DFT results

formula & space group & theory & remark & result \\
\hline
Li$_{4}$Ba$_{3}$Sn$_{2}$N$_{6}$ & C2/m, No. 12 & r2SCANh & - & net moment 0.00 μB per atom \\
monoclinic nickel diphosphide & - & DFT (r2SCAN) & - & shear modulus 76 GPa; Young's modulus 188 GPa \\
Cs$_{3}$InSn$_{4}$ & Pmn2$_{1}$, No. 31 & DFT (r2SCAN) & - & theoretical least direct gap 1.08 eV \\
NaCrTc2O6 & R3 & r2SCAN+U & - & energy of formation -1.92 eV per atom \\
Rh$_{2}$ZrGa & I4/mmm, No. 139 & DFT-PBE & - & energy of formation -0.88 eV per atom \\
Na2MnS6 & R-3 & DFT (r2SCAN) & - & net moment 0.00 μB per atom \\
La$_{3}$Bi$_{5}$Se$_{12}$ & Cm, No. 8 & r2SCAN+rVV10 & - & density 6.51 g/cm³; energy above competing phases 75 meV/atom; cohesive energy 3.98 eV/atom \\
Mo$_{3}$O$_{8}$Cl$_{2}$ & P1, No. 1 & r2SCAN+rVV10 & - & net moment 0.00 μB per atom \\
RbSbAsF$_{7}$ & P1, No. 1 & hybrid DFT (HSE06) & - & theoretical least direct gap 5.84 eV \\
Ba$_{2}$SnBr$_{3}$Cl$_{3}$ & P31m, No. 157 & HSEsol & - & energy of formation -2.07 eV per atom \\
SrPbZr$_{2}$S$_{6}$ & Pmc2$_{1}$, No. 26 & DFT (r2SCAN) & - & net moment 0.00 μB per atom \\
Sr$_{4}$Sn$_{3}$VO$_{12}$ & P2$_{1}$/c, No. 14 & r2SCAN+U & the magnetic order is undecided & largest atomic moment 0.81 μB; magnetisation 0.05 T; lead of parallel spins over the best other order 0.0 meV per magnetic atom \\
Mn$_{2}$Rh$_{3}$Sb & P$\bar{3}$m1, No. 164 & r2SCAN+rVV10 & - & energy of formation -0.53 eV per atom \\
KNaZn2P2 & P-3m1 & hybrid DFT (HSE06) & - & volume 22.4 Å³ per atom \\
CsOH·6H$_{2}$O & Pmm2, No. 25 & r2SCAN+rVV10 & - & density 2.46 g/cm³; energy above competing phases 27 meV/atom; cohesive energy 3.56 eV/atom \\
ordered Ba$_{0.5}$Sr$_{0.5}$OsO$_{3}$ & P4/mmm, No. 123 & DFT (r2SCAN) & - & shear modulus 95 GPa; Young's modulus 246 GPa \\